| Formula | Space group | Functional | Calculated density [g/cc] | Formation energy with respect to competing phases [meV atom⁻¹] | Cohesive energy [eV per atom] |
|---|---|---|---|---|---|
| Zn₂InO₅B | Pbam, no. 55 | DFT (r2SCAN) | 5.88 | 43 | 4.82 |